Computed values

Task: estimate the DFT-r2SCAN result for a Bi substitutional in cubic Al (No. 225).
Answer: magnetic moment of Bi 0 μB, relaxation volume 19.5 Å³ and shortest Bi-Al distance 2.96 Å